Computed values

* Sc5La3O12 in Ia-3d, No. 230, vanadium substitutional on Sc: derived from HSE06, and from the study of a defect (r2SCAN, against HSE06's band edges) distance of V's acceptor level from the nearer band edge 0.27 eV